DFT results

SevenNet-0 (machine-learned potential) predicts that CuCd2InSe4 [Cm] (+1% biaxial strain in the (010) plane) has a volume per atom of 28.0 Å^3/atom.
DFT-r2SCAN predicts that Ge4SnSSe4 [R3m] (remark: doubtful: it relaxed to a cell whose proportions differ from the given one's by over 8%) has a lowest Γ-point phonon frequency excluding acoustic modes (imaginary reported as negative) of 34.78 cm^-1.
DFT-PBEsol gives trigonal diiron silicide (Fe$_{2}$Si) [P-3m1, #164] ((0001) biaxial strain, ε$_{∥}$ = +1%, ε$_{⊥}$ = 0) a net magnetization of 0.67 μB per atom.
PBEsol on HSE06 bands+SOC predicts that orthorhombic ordered Sc$_{0.5}$Al$_{0.5}$N [Pmmn, #59] (+3% axial strain in the [100] direction) has a mean mobility of electrons over crystal directions at room temperature of 266.3 cm²/(V s), a μ$_{e}$ along the stress axis at room temperature of 256.3 cm²/(V s), a mean transverse electron mobility (⊥ to the loading axis, 300 K) of 271.3 cm²/(V s), an orientation-averaged mobility of holes at room temperature of 159.0 cm²/(V s), a hole mobility along the stress direction at room temperature of 64.77 cm²/(V s) and an average hole mobility perpendicular to the stress at room temperature of 206.1 cm²/(V s).